Simulation summary

PET-OMAD-S+D3(BJ) (machine-learned potential) run on Sb4Te4SeS3 [No. 1] finished: VRH shear modulus G = 17.89 GPa, aggregate Young's modulus Y (VRH) = 47.06 GPa, maximum zone-centre phonon frequency ω_max of the modelled cell = 303.9 1/cm, Poisson's ratio νH in the Hill approximation = 0.315, longitudinal sound speed in the polycrystalline material = 3.231 km s⁻¹, polycrystalline transverse sound velocity = 1.679 km s⁻¹
hybrid DFT (HSE06) run on AgZnGaSe3 [P1] finished: VRH shear modulus G = 22.45 GPa, aggregate Young's modulus Y (VRH) = 59.51 GPa, Poisson's ratio νH in the Hill approximation = 0.325, longitudinal sound speed in the polycrystalline material = 3.997 km s⁻¹, polycrystalline transverse sound velocity = 2.035 km s⁻¹, θD^el = 233.8 K
EAM (force field) run on TaMoWAl [No. 139] (remark: doubtful: it relaxed to a cell whose proportions differ from the given one's by over 8%) finished: VRH shear modulus G = 73.34 GPa, aggregate Young's modulus Y (VRH) = 193.4 GPa, maximum zone-centre phonon frequency ω_max of the modelled cell = 266.3 1/cm, Poisson's ratio νH in the Hill approximation = 0.319, longitudinal sound speed in the polycrystalline material = 4.768 km s⁻¹, polycrystalline transverse sound velocity = 2.461 km s⁻¹
MACE-MPA-0 (machine-learned potential) run on Na2AgCl3 [No. 69] finished: VRH shear modulus G = 11.84 GPa, aggregate Young's modulus Y (VRH) = 30.85 GPa, Poisson's ratio νH in the Hill approximation = 0.303, longitudinal sound speed in the polycrystalline material = 3.646 km s⁻¹, polycrystalline transverse sound velocity = 1.937 km s⁻¹, θD^el = 227.2 K